1. tetragonal Rh2ZnGa (space group P4/mmm): PET-MAD-S 1.6 (machine-learned potential) VRH shear modulus G 88.09 GPa, E_VRH 227.5 GPa, elastic stiffness coefficient c11 296.7 GPa, elastic stiffness coefficient c12 128.2 GPa, elastic stiffness coefficient c13 124.9 GPa, elastic stiffness coefficient c33 284.9 GPa
2. tetragonal Mg4Bi2O (space group I4/mmm): DFT (r2SCAN) (remark: without LO-TO splitting) highest phonon wavenumber at q = 0 (without LO–TO splitting) 364 cm^-1
3. monoclinic InGa3SbAs3 (space group Pm): TASK calculated band gap 0.66 eV
4. rhombohedral Mg5ZnO6 (space group R32), -1% biaxial strain in the (0001) plane: PET-OMat-S (machine-learned potential) directionally averaged lattice thermal conductivity κL at 300 K 19.58 W m-1 K-1, κL (⊥ c, 300 K) 14.57 W m-1 K-1, κL along the c axis at 300 K 29.59 W m-1 K-1, average lattice thermal conductivity of the isotopically pure crystal at 300 K 20.18 W m-1 K-1
5. orthorhombic LaLu3O6 (space group Pmn21), +1% biaxial strain in the (100) plane: SevenNet-0 (machine-learned potential) total energy per atom referenced to zero strain 2.006 meV/atom, average in-plane stress (tensile positive) 2.483 GPa
6. In3Al2N3P2 (space group Cm): DFT (PBEsol) formation enthalpy -0.33 eV/atom
7. MgTi2Cr (space group P4/mmm): DFT (r2SCAN) (remark: without LO-TO splitting) highest phonon wavenumber at q = 0 (without LO–TO splitting) 310 cm^-1
8. trigonal WZrS2Se2 (space group P3m1): mBEEF calculated band gap 0.00 eV
9. tetragonal ordered Si0.125Ge0.875 (space group P-4m2): MACE-MPA-0 (machine-learned potential) formation enthalpy 0.01 eV/atom
10. trigonal Mo3AlNi2 (space group P3m1): PET-OMat-S (machine-learned potential) cell volume per atom 14.2 A^3/atom
11. monoclinic In5P2As2Sb (space group Cm), +1.6% uniaxial strain along [100], other dimensions held: DFT (PBEsol) lowest optical-branch frequency at the BZ center (negative for an imaginary mode) 39.59 cm^-1
12. monoclinic Ta3GeAs5 (space group C2): DFT (r2SCAN) formation enthalpy -0.08 eV/atom
13. tetragonal La2TiNbGe2 (space group P-4m2), +1% biaxial strain in the (001) plane: HISS (remark: without LO-TO splitting) highest phonon wavenumber at q = 0 (without LO–TO splitting) 262 cm^-1
14. trigonal AgAlSe2 (space group P3m1), +0.75% uniaxial strain along [1-100]: DFT (r2SCAN) calculated band gap 1.47 eV [lab value: unstrained AgAlSe2 (chalcopyrite, I-42d): band gap 2.55 eV]
15. tetragonal VTaSi (space group P4/nmm): DFT (LDA) (remark: doubtful: it includes the strain energy of another functional's geometry) formation enthalpy -0.20 eV/atom
16. monoclinic ordered Hf0.75Ti0.25S2 (space group C2/m): MGGAC calculated band gap 0.75 eV
17. monoclinic In2Br4ICl (space group Cm): r2SCAN+rVV10 formation enthalpy -1.22 eV/atom
18. cubic ordered Mg0.75Zn0.25Se (space group P-43m): PET-OMat-S (machine-learned potential) B0 47 GPa
19. cubic RbSrMg4 (space group F-43m): DFT (PBEsol) (remark: without LO-TO splitting) highest phonon wavenumber at q = 0 (without LO–TO splitting) 214 cm^-1
20. cubic TiAg2In (space group F-43m): DFT (r2SCAN) electronic DOS in a window of about ±0.2 eV centered on the Fermi energy 0.613 states/eV per atom, average Fermi velocity 3.239 10⁵ m/s, orientationally averaged unscreened plasma frequency 3.649 eV, (ρλ)_avg over directions 14.05 10⁻¹⁶ Ω m²
21. trigonal Cd2Hg4STe5 (space group P3m1), +1.5% uniaxial strain along [1-100]: hybrid DFT (HSE06) calculated band gap 0.00 eV
22. tetragonal CaIrGa3 (space group I4mm): r2SCAN+SOC electronic DOS in a window of about ±0.2 eV centered on the Fermi energy 0.458 states/eV per atom
23. orthorhombic Sc2Al3AgSe8 (space group Imm2): DFT (r2SCAN) electron band mass 0.19 m_0
24. monoclinic ordered InP0.8Sb0.2 (space group Cm): r2SCAN+SOC (remark: doubtful: it includes the strain energy of another functional's geometry) formation enthalpy -0.33 eV/atom